Simulation summary

compound & space group & theory & remark & magnetic moment [μ_B/atom] \\
\hline
ErFe6Al6 & Immm & r2SCAN & 4f moments left out; the magnetic order is undecided & 0.93 \\
Na3GdBr6 & P21/c & r2SCAN+rVV10 & the magnetic order is undecided & 0.70 \\
Zn4Al & R-3m & r2SCAN & - & 0.00 \\
CsCl-type MnHg & Pm-3m & r2SCAN & - & 0.00 \\